WC (P-6m2), free-standing 3.03 nm thick (10-10) film, 24 atomic layers, unlike faces with the top one C-terminated, 300 K, current along [1-210] | PBEsol on rescaled r2SCAN geometries (remark: not checked against measurements; functionals differ widely on its moments) | ballistic conductance normalised to width: 18.1 G₀/nm | ballistic electrical conductance divided by cross-section area: 0.464 ×10¹⁵ S/m² | per-area ballistic conductance ratio (G/A)/(G/A)_bulk: 1.53 | electrical conductivity normalized to the bulk value for the same constant relaxation time: 1.53
TiSi (Pnma), free-standing 1.75 nm thick (001) film, 28 atomic layers, both faces Si/Ti-terminated and cut 1.13 Å above the next Si/Ti layer, 300 K, current along [010] | PBEsol on rescaled r2SCAN geometries (remark: not checked against measurements) | Sharvin conductance per unit width with E$_F$ shifted by -0.2 eV: 8.50 G₀/nm | Sharvin conductance per unit width with E$_F$ shifted by -0.1 eV: 7.64 G₀/nm | Sharvin conductance per unit width with E$_F$ shifted by +0.1 eV: 5.86 G₀/nm | Sharvin conductance per unit width with E$_F$ shifted by +0.2 eV: 6.36 G₀/nm
MoP (P$\bar{6}$m2, No. 187), freestanding 1.13-nm-thick (11$\bar{2}$0)-oriented thin film, 7 atomic planes, ordered array of 5.6 Cl adatoms per nm² on the upper surface, at 300 K, current flow in the [0001] direction | DFT (r2SCAN) (remark: not checked against measurements; magnetic here, unlike the bulk, perhaps spuriously; functionals differ widely on its moments; the adsorbed atoms are so close that they probably repel and overlap) | Sharvin conductance per unit width with E$_F$ shifted by -0.2 eV: 6.56 G₀/nm | Sharvin conductance per unit width with E$_F$ shifted by -0.1 eV: 6.45 G₀/nm | Sharvin conductance per unit width with E$_F$ shifted by +0.1 eV: 7.76 G₀/nm | Sharvin conductance per unit width with E$_F$ shifted by +0.2 eV: 7.11 G₀/nm
TaSi2 (P6222), free-standing 0.78 nm thick (10-10) film, 11 atomic layers, both faces Si-terminated and cut 0.66 Å above the next Si layer, 300 K, current along [0001] | DFT (r2SCAN) (remark: not checked against measurements) | ballistic conductance normalised to width: 3.20 G₀/nm | ballistic electrical conductance divided by cross-section area: 0.317 ×10¹⁵ S/m² | per-area ballistic conductance ratio (G/A)/(G/A)_bulk: 0.949 | electrical conductivity normalized to the bulk value for the same constant relaxation time: 0.483
NiSi (Pnma, No. 62), freestanding 1.28-nm-thick (100)-oriented thin film, 20 atomic planes, both sides ending in Si 0.87 Å above the adjacent Ni plane as cut, ordered Cl overlayer adsorbed on the upper side at 5.4 atoms nm⁻², current in the [010] direction at 300 K | RPBE on rescaled r2SCAN geometries (remark: not checked against measurements) | Sharvin conductance per unit width with E$_F$ shifted by -0.2 eV: 8.82 G₀/nm | Sharvin conductance per unit width with E$_F$ shifted by -0.1 eV: 8.57 G₀/nm | Sharvin conductance per unit width with E$_F$ shifted by +0.1 eV: 8.34 G₀/nm | Sharvin conductance per unit width with E$_F$ shifted by +0.2 eV: 7.90 G₀/nm
Ni (Fm$\bar{3}$m, No. 225), freestanding 0.2-nm-thick (111)-oriented thin film, 1-atomic-layer slab, [10$\bar{1}$] transport direction, 300 K | DFT (PBEsol) (remark: not checked against measurements) | ballistic conductance normalised to width: 7.38 G₀/nm | ballistic electrical conductance divided by cross-section area: 2.86 ×10¹⁵ S/m² | per-area ballistic conductance ratio (G/A)/(G/A)_bulk: 1.50 | electrical conductivity normalized to the bulk value for the same constant relaxation time: 2.02 | majority-spin ballistic conductance fraction G$_{maj}$/(G$_{maj}$ + G$_{min}$): 23 %
HfAl$_3$ (I4/mmm, No. 139), freestanding 0.45-nm-thick (101)-oriented thin film, D0₂₂ structure, 5 atomic layers, Al-terminated on both faces with the cut 0.90 Å above the next Al layer, 300 K, current along [010] | DFT (r2SCAN) (remark: not checked against measurements) | ballistic conductance normalised to width: 4.56 G₀/nm | ballistic electrical conductance divided by cross-section area: 0.790 ×10¹⁵ S/m² | per-area ballistic conductance ratio (G/A)/(G/A)_bulk: 1.51 | electrical conductivity normalized to the bulk value for the same constant relaxation time: 1.29
Pt$_2$Si (I4/mmm, No. 139), freestanding 1.89-nm-thick (001)-oriented thin film, 13 atomic layers, Si-terminated on both sides, T = 300 K, transport along [110] | DFT (r2SCAN) (remark: not checked against measurements) | Sharvin conductance per unit width with E$_F$ shifted by -0.2 eV: 10.8 G₀/nm | Sharvin conductance per unit width with E$_F$ shifted by -0.1 eV: 10.4 G₀/nm | Sharvin conductance per unit width with E$_F$ shifted by +0.1 eV: 10.4 G₀/nm | Sharvin conductance per unit width with E$_F$ shifted by +0.2 eV: 10.3 G₀/nm
ZrAl$_3$ (I4/mmm, No. 139), freestanding 0.71-nm-thick (110)-oriented thin film, D0₂₃ structure, 5 atomic layers, Al-terminated on both faces, 300 K, current along [1$\bar{1}$$\bar{1}$] | DFT (r2SCAN) (remark: not checked against measurements) | Sharvin conductance per unit width with E$_F$ shifted by -0.2 eV: 4.85 G₀/nm | Sharvin conductance per unit width with E$_F$ shifted by -0.1 eV: 4.75 G₀/nm | Sharvin conductance per unit width with E$_F$ shifted by +0.1 eV: 3.93 G₀/nm | Sharvin conductance per unit width with E$_F$ shifted by +0.2 eV: 3.26 G₀/nm
Ta$_2$N (P$\bar{3}$m1, No. 164), freestanding 0.98-nm-thick (0001)-oriented thin film, 6-atomic-layer slab, both surfaces Ta-terminated, unrelaxed spacing of 1.26 Å to the subsurface N layer, T = 300 K, transport along [1$\bar{1}$00] | PBEsol on rescaled r2SCAN geometries (remark: not checked against measurements) | ballistic conductance normalised to width: 8.35 G₀/nm | ballistic electrical conductance divided by cross-section area: 0.663 ×10¹⁵ S/m² | per-area ballistic conductance ratio (G/A)/(G/A)_bulk: 0.951 | electrical conductivity normalized to the bulk value for the same constant relaxation time: 0.749
TaC (Fm$\bar{3}$m, No. 225), freestanding 0.45-nm-thick (100)-oriented thin film, 2-layer slab at 300 K, current in the [001] direction | PBEsol on rescaled r2SCAN geometries (remark: not checked against measurements) | ballistic conductance normalised to width: 5.78 G₀/nm | ballistic electrical conductance divided by cross-section area: 1.01 ×10¹⁵ S/m² | per-area ballistic conductance ratio (G/A)/(G/A)_bulk: 1.06 | electrical conductivity normalized to the bulk value for the same constant relaxation time: 0.812
CuAl2 (I4/mcm), free-standing 1.1 nm thick (100) film, 11 atomic layers, both faces Al-terminated and cut 1.09 Å above the next Al layer, with 3.5 N atoms/nm² adsorbed in an ordered layer on the top face, 300 K, current along [010] | RPBE on rescaled r2SCAN geometries (remark: not checked against measurements; partly reconstructed from the ideal cut) | ballistic conductance normalised to width: 8.72 G₀/nm | ballistic electrical conductance divided by cross-section area: 0.603 ×10¹⁵ S/m² | per-area ballistic conductance ratio (G/A)/(G/A)_bulk: 0.639 | electrical conductivity normalized to the bulk value for the same constant relaxation time: 0.334 | ballistic conductance normalized to the clean-film value in the same crystallographic direction: 0.684
Cu (Fm$\bar{3}$m, No. 225), freestanding 1.14-nm-thick (110)-oriented thin film, 9 atomic planes, ordered array of 5.5 N adatoms per nm² on the upper surface, at 300 K, current flow in the [1$\bar{1}$0] direction | PBEsol on rescaled r2SCAN geometries (remark: not checked against measurements) | Sharvin conductance per unit width with E$_F$ shifted by -0.2 eV: 8.07 G₀/nm | Sharvin conductance per unit width with E$_F$ shifted by -0.1 eV: 8.94 G₀/nm | Sharvin conductance per unit width with E$_F$ shifted by +0.1 eV: 8.68 G₀/nm | Sharvin conductance per unit width with E$_F$ shifted by +0.2 eV: 8.01 G₀/nm
W$_2$N (I4$_1$/amd, No. 141), freestanding 0.79-nm-thick (001)-oriented thin film, 12 atomic planes thick, symmetric W-terminated slab cut 0.14 Å above the nearest underlying N layer, at 300 K, I ∥ the better-conducting in-plane <100> axis | PBEsol + non-self-consistent spin-orbit coupling on rescaled r2SCAN geometries (remark: not checked against measurements) | Sharvin conductance per unit width with E$_F$ shifted by -0.2 eV: 7.41 G₀/nm | Sharvin conductance per unit width with E$_F$ shifted by -0.1 eV: 7.84 G₀/nm | Sharvin conductance per unit width with E$_F$ shifted by +0.1 eV: 7.15 G₀/nm | Sharvin conductance per unit width with E$_F$ shifted by +0.2 eV: 6.39 G₀/nm
VSi$_2$ (P6$_2$22, No. 180), freestanding 1.05-nm-thick (0001)-oriented thin film, 5-layer slab at 300 K, current in the [11$\bar{2}$0] direction | RPBE on rescaled r2SCAN geometries (remark: not checked against measurements) | ballistic conductance normalised to width: 4.35 G₀/nm | ballistic electrical conductance divided by cross-section area: 0.316 ×10¹⁵ S/m² | per-area ballistic conductance ratio (G/A)/(G/A)_bulk: 0.759 | electrical conductivity normalized to the bulk value for the same constant relaxation time: 0.766 | majority-spin ballistic conductance fraction G$_{maj}$/(G$_{maj}$ + G$_{min}$): 40 %
Ir (Fm$\bar{3}$m, No. 225), freestanding 5.01-nm-thick (100)-oriented thin film, 26-layer slab at 300 K, current in the [001] direction | PBEsol + non-self-consistent spin-orbit coupling on rescaled r2SCAN geometries (remark: not checked against measurements) | ballistic conductance normalised to width: 104 G₀/nm | ballistic electrical conductance divided by cross-section area: 1.61 ×10¹⁵ S/m² | per-area ballistic conductance ratio (G/A)/(G/A)_bulk: 0.828 | electrical conductivity normalized to the bulk value for the same constant relaxation time: 0.685
TaN (Fm-3m), free-standing 0.38 nm thick (111) film, 3 atomic layers, both faces Ta-terminated, 300 K, current along [10-1] | PBEsol + non-self-consistent spin-orbit coupling on rescaled r2SCAN geometries (remark: not checked against measurements) | ballistic conductance normalised to width: 5.25 G₀/nm | ballistic electrical conductance divided by cross-section area: 1.07 ×10¹⁵ S/m² | per-area ballistic conductance ratio (G/A)/(G/A)_bulk: 0.682 | electrical conductivity normalized to the bulk value for the same constant relaxation time: 0.427
AlOs (Pm$\bar{3}$m, No. 221), freestanding 3.03-nm-thick (111)-oriented thin film, 35 atomic layers, Al-terminated on both sides, T = 300 K, transport along [10$\bar{1}$] | DFT (r2SCAN) (remark: not checked against measurements) | Sharvin conductance per unit width with E$_F$ shifted by -0.2 eV: 36.4 G₀/nm | Sharvin conductance per unit width with E$_F$ shifted by -0.1 eV: 37.4 G₀/nm | Sharvin conductance per unit width with E$_F$ shifted by +0.1 eV: 31.8 G₀/nm | Sharvin conductance per unit width with E$_F$ shifted by +0.2 eV: 30.4 G₀/nm
IrSi (Pnma, No. 62), freestanding 1.25-nm-thick (101)-oriented thin film, 18-atomic-layer slab, both surfaces Ir-terminated, unrelaxed spacing of 0.21 Å to the subsurface Si layer, T = 300 K, transport along [10$\bar{1}$] | DFT (r2SCAN) (remark: not checked against measurements; magnetic here, unlike the bulk, perhaps spuriously; functionals differ widely on its moments) | ballistic conductance normalised to width: 4.13 G₀/nm | ballistic electrical conductance divided by cross-section area: 0.257 ×10¹⁵ S/m² | per-area ballistic conductance ratio (G/A)/(G/A)_bulk: 0.991 | electrical conductivity normalized to the bulk value for the same constant relaxation time: 0.829 | majority-spin ballistic conductance fraction G$_{maj}$/(G$_{maj}$ + G$_{min}$): 46 %
Al$_2$Pt (Fm$\bar{3}$m, No. 225), freestanding 2.92-nm-thick (110)-oriented thin film, 14-layer slab at 300 K, current in the [1$\bar{1}$0] direction | PBEsol + non-self-consistent spin-orbit coupling on rescaled r2SCAN geometries (remark: not checked against measurements) | ballistic conductance normalised to width: 24.1 G₀/nm | ballistic electrical conductance divided by cross-section area: 0.639 ×10¹⁵ S/m² | per-area ballistic conductance ratio (G/A)/(G/A)_bulk: 0.746 | electrical conductivity normalized to the bulk value for the same constant relaxation time: 0.582
Nb (Im-3m), free-standing 1.17 nm thick (110) film, 5 atomic layers, with 6.4 O atoms/nm² adsorbed in an ordered layer on the top face, 300 K, current along [1-1-1] | PBEsol on rescaled r2SCAN geometries (remark: not checked against measurements) | ballistic conductance normalised to width: 16.1 G₀/nm | ballistic electrical conductance divided by cross-section area: 1.07 ×10¹⁵ S/m² | per-area ballistic conductance ratio (G/A)/(G/A)_bulk: 0.559 | electrical conductivity normalized to the bulk value for the same constant relaxation time: 0.333 | ballistic conductance normalized to the clean-film value in the same crystallographic direction: 0.774
ScAl$_3$ (Pm$\bar{3}$m, No. 221), freestanding 1.3-nm-thick (110)-oriented thin film, 9 atomic layers thick, Al-terminated top and bottom, top side covered with 4.2 ordered Cl adatoms per nm², current in the [1$\bar{1}$0] direction at 300 K | RPBE on rescaled r2SCAN geometries (remark: not checked against measurements) | Sharvin conductance per unit width with E$_F$ shifted by -0.2 eV: 7.92 G₀/nm | Sharvin conductance per unit width with E$_F$ shifted by -0.1 eV: 8.15 G₀/nm | Sharvin conductance per unit width with E$_F$ shifted by +0.1 eV: 7.93 G₀/nm | Sharvin conductance per unit width with E$_F$ shifted by +0.2 eV: 7.27 G₀/nm
WSi2 (I4/mmm), free-standing 1.14 nm thick (110) film, 5 atomic layers, with 5.6 Cl atoms/nm² adsorbed in an ordered layer on the top face, 300 K, current along [1-1-1] | RPBE on rescaled r2SCAN geometries (remark: not checked against measurements) | ballistic conductance normalised to width: 7.28 G₀/nm | ballistic electrical conductance divided by cross-section area: 0.492 ×10¹⁵ S/m² | per-area ballistic conductance ratio (G/A)/(G/A)_bulk: 3.09 | electrical conductivity normalized to the bulk value for the same constant relaxation time: 1.41 | ballistic conductance normalized to the clean-film value in the same crystallographic direction: 1.16
Pt2Al3 (P-3m1), free-standing 2.08 nm thick (0001) film, 20 atomic layers, both faces Al-terminated and cut 0.97 Å above the next Pt layer, 300 K, current along [11-20] | PBEsol on rescaled r2SCAN geometries (remark: not checked against measurements) | Sharvin conductance per unit width with E$_F$ shifted by -0.2 eV: 13.9 G₀/nm | Sharvin conductance per unit width with E$_F$ shifted by -0.1 eV: 13.3 G₀/nm | Sharvin conductance per unit width with E$_F$ shifted by +0.1 eV: 11.8 G₀/nm | Sharvin conductance per unit width with E$_F$ shifted by +0.2 eV: 11.2 G₀/nm
Au (Fm$\bar{3}$m, No. 225), freestanding 1.19-nm-thick (111)-oriented thin film, 5 atomic planes, ordered array of 6.8 O adatoms per nm² on the upper surface, at 300 K, current flow in the [10$\bar{1}$] direction | DFT (r2SCAN) (remark: not checked against measurements; partly reconstructed from the ideal cut; the adsorbed layer is unstable against desorbing as molecules) | ballistic conductance normalised to width: 8.91 G₀/nm | ballistic electrical conductance divided by cross-section area: 0.580 ×10¹⁵ S/m² | per-area ballistic conductance ratio (G/A)/(G/A)_bulk: 0.642 | electrical conductivity normalized to the bulk value for the same constant relaxation time: 0.497 | ballistic conductance normalized to the clean-film value in the same crystallographic direction: 0.620
AlTi (P4/mmm, No. 123), freestanding 2.95-nm-thick (110)-oriented thin film, indices referred to the 4-atom cell, 21 layers, both surfaces Al-terminated, 300 K, current along [1$\bar{1}$0] | RPBE on rescaled r2SCAN geometries (remark: not checked against measurements; functionals differ widely on its moments) | ballistic conductance normalised to width: 26.9 G₀/nm | ballistic electrical conductance divided by cross-section area: 0.698 ×10¹⁵ S/m² | per-area ballistic conductance ratio (G/A)/(G/A)_bulk: 0.828 | electrical conductivity normalized to the bulk value for the same constant relaxation time: 0.735
NbSi$_2$ (P6$_2$22, No. 180), freestanding 1.62-nm-thick (10$\bar{1}$0)-oriented thin film, [1$\bar{2}$10] transport at 300 K, 23-atomic-layer slab with two Si-terminated surfaces, each cleaved 0.66 Å above the underlying Si layer | RPBE on rescaled r2SCAN geometries (remark: not checked against measurements) | Sharvin conductance per unit width with E$_F$ shifted by -0.2 eV: 5.43 G₀/nm | Sharvin conductance per unit width with E$_F$ shifted by -0.1 eV: 4.75 G₀/nm | Sharvin conductance per unit width with E$_F$ shifted by +0.1 eV: 4.00 G₀/nm | Sharvin conductance per unit width with E$_F$ shifted by +0.2 eV: 4.53 G₀/nm
HfN (Fm$\bar{3}$m, No. 225), freestanding 1.8-nm-thick (100)-oriented thin film, 8-layer slab at 300 K, current in the [011] direction | PBEsol + non-self-consistent spin-orbit coupling on rescaled r2SCAN geometries (remark: not checked against measurements) | ballistic conductance normalised to width: 22.5 G₀/nm | ballistic electrical conductance divided by cross-section area: 0.974 ×10¹⁵ S/m² | per-area ballistic conductance ratio (G/A)/(G/A)_bulk: 0.849 | electrical conductivity normalized to the bulk value for the same constant relaxation time: 0.754
TiSi$_2$ (Cmcm, No. 63), freestanding 4.28-nm-thick (010)-oriented thin film, 31-atomic-layer slab, both surfaces Si-terminated, unrelaxed spacing of 1.99 Å to the subsurface Ti layer, T = 300 K, transport along [100] | DFT (r2SCAN) (remark: not checked against measurements) | Sharvin conductance per unit width with E$_F$ shifted by -0.2 eV: 23.0 G₀/nm | Sharvin conductance per unit width with E$_F$ shifted by -0.1 eV: 22.2 G₀/nm | Sharvin conductance per unit width with E$_F$ shifted by +0.1 eV: 18.9 G₀/nm | Sharvin conductance per unit width with E$_F$ shifted by +0.2 eV: 18.7 G₀/nm
Pt (Fm$\bar{3}$m, No. 225), freestanding 1.13-nm-thick (111)-oriented thin film, 5 atomic planes, ordered array of 7.5 H adatoms per nm² on the upper surface, at 300 K, current flow in the [10$\bar{1}$] direction | DFT (PBEsol) (remark: not checked against measurements) | ballistic conductance normalised to width: 25.0 G₀/nm | ballistic electrical conductance divided by cross-section area: 1.71 ×10¹⁵ S/m² | per-area ballistic conductance ratio (G/A)/(G/A)_bulk: 0.802 | electrical conductivity normalized to the bulk value for the same constant relaxation time: 0.517 | ballistic conductance normalized to the clean-film value in the same crystallographic direction: 0.869
CoSi$_2$ (Fm$\bar{3}$m, No. 225), freestanding 1.24-nm-thick (100)-oriented thin film, 9 atomic layers thick, Si-terminated top and bottom, top side covered with 7.1 ordered O adatoms per nm², current in the [011] direction at 300 K | DFT (r2SCAN) (remark: not checked against measurements; magnetic here, unlike the bulk, perhaps spuriously) | ballistic conductance normalised to width: 8.98 G₀/nm | ballistic electrical conductance divided by cross-section area: 0.561 ×10¹⁵ S/m² | per-area ballistic conductance ratio (G/A)/(G/A)_bulk: 0.703 | electrical conductivity normalized to the bulk value for the same constant relaxation time: 0.527 | majority-spin ballistic conductance fraction G$_{maj}$/(G$_{maj}$ + G$_{min}$): 53 % | ballistic conductance normalized to the clean-film value in the same crystallographic direction: 0.684
Al$_3$Os$_2$ (I4/mmm, No. 139), freestanding 2.83-nm-thick (001)-oriented thin film, 20-atomic-layer slab, both surfaces Al-terminated, unrelaxed spacing of 1.26 Å to the subsurface Os layer, T = 300 K, transport along [010] | PBEsol on rescaled r2SCAN geometries (remark: not checked against measurements) | Sharvin conductance per unit width with E$_F$ shifted by -0.2 eV: 27.9 G₀/nm | Sharvin conductance per unit width with E$_F$ shifted by -0.1 eV: 22.7 G₀/nm | Sharvin conductance per unit width with E$_F$ shifted by +0.1 eV: 17.5 G₀/nm | Sharvin conductance per unit width with E$_F$ shifted by +0.2 eV: 15.6 G₀/nm